Simulation summary

Mg₂Pd₅Te(041) slab (space group Pbam, no. 55) | DFT-r2SCAN | work function Φ: 4.37 eV
AgSn₂As₃(010) slab (space group Cc, no. 9) | r2SCAN+rVV10 | work function Φ: 4.71 eV
alpha-titanium(112̄0) slab | DFT-r2SCAN | work function Φ: 3.22 eV; vs expt.: Ti (P63/mmc): work function = 4.33 eV (approximate)
Mg₂Cu(013) slab (space group Fddd, no. 70) | DFT-r2SCAN | work function Φ: 3.86 eV
HoTiGe (space group P4/nmm), (001) surface | DFT-r2SCAN | work function Φ: 2.79 eV
MgIr₄B₄(150) slab (space group P4₂/n, no. 86) | DFT-r2SCAN | work function Φ: 4.93 eV
Ti₂TcOs(311) slab (space group Fm3̄m, no. 225) | DFT-r2SCAN | work function Φ: 3.78 eV
Pd3Au13 (space group C2/m), (010) surface | DFT-r2SCAN | work function Φ: 5.19 eV
Zr₆PtSn(312) slab (space group Pm3̄, no. 200) | DFT-r2SCAN | work function Φ: 3.40 eV
Fe₃Co₄(112) slab (space group I4/mmm, no. 139) | DFT-r2SCAN | work function Φ: 4.46 eV
Co₃Al₂B₂(111) slab (space group Cmmm, no. 65), no spin | r2SCAN+rVV10 | work function Φ: 4.97 eV
NdGaTe₂(111) slab (space group Cmcm, no. 63) | r2SCAN+rVV10 | work function Φ: 3.50 eV
Te3Se (space group C2/m), (20-3) surface | r2SCAN+rVV10 | work function Φ: 5.01 eV
Zr₂Co₃Ge₄(001) slab (space group Cmce, no. 64) | DFT-r2SCAN | work function Φ: 4.20 eV
Nb2N3 (space group Pnma), (013) surface | DFT-r2SCAN | work function Φ: 4.36 eV
Sm₂CoC(001) slab (space group Immm, no. 71) | DFT-r2SCAN | work function Φ: 3.19 eV